We ran RPBE//rev-vdW-DF2 on the decomposition of surface-bound RuO₃(OH) to surface-bound RuO₄ and hydrogen adatom on Ru(101̄1) (remark: a bond is so stretched that an adsorbate may be little more than its pieces; the barrier may be far too high, as the path may not begin at the reactant's lowest pose) and found that its activation barrier from the adsorbed reactant is 1.52 eV.
When the reaction MoF6 → MoF5* + F* on model Ru native oxide: disordered RuO₂ overlayer on Ru(0001), 3.8 OH per nm² (cell footprint 1.57 nm²) is calculated with r2SCAN+rVV10 (remark: not checked against measurements; a structure isn't fully relaxed; one patch of a glass that a learned potential made), the reaction energy (from the separated reactants to the adsorbed products) is -0.88 eV.